DFT results

HSE06 ΔSCF on r²SCAN geometries predicts that a Ga atom (neighbours O at 1.78, 1.84, 1.87 and 1.89 Å; nearest metal In at 2.81 Å) in amorphous InGaZnO4 generated with a cooling rate of 270 K/ps (pristine, quenched model 1) (remark: not checked against measurements; a learned potential made the glass) has a Ga 2p core-level shift (CLS) from the mean Ga binding energy in the pristine film of 0.18 eV.